{"compound": "CH₃-treated Ga dangling bond (N3 back-bonded) near the Si₃N₄/GaN interface on the polar faces", "system": "0.6 Å deep in GaN, interface 1, Ga-face (0001) GaN/Si₃N₄", "method": "r2SCAN", "remark": "one site in one model; shallow levels aren't counted; a lower structure may be missing; the carrier is trapped on other atoms nearby; its depth differs with its charge", "most stable defect charge state with the Fermi energy at the valence-band maximum of GaN [e]": 1, "charge state with the lowest formation energy for E_F at the CBM of GaN [e]": 0.00}
{"compound": "oxygen vacancy near the interface of (11̄00)-oriented GaN with SiO₂", "system": "a-SiO₂ side, 3.9 Å from interface 1, site with 2 Si nearest neighbors", "method": "HISS", "remark": "one site in one model; shallow levels aren't counted", "most stable defect charge state with the Fermi energy at the valence-band maximum of GaN [e]": 2, "charge state with the lowest formation energy for E_F at the CBM of GaN [e]": 0.00}